{"compound": "Ir2ZnAl", "space_group": "Fm-3m, no. 225", "system": "element: Zn", "method": "PBEsol, harmonic", "root-mean-square displacement of Zn along one axis at 298 K by PBEsol [Å]": 0.065}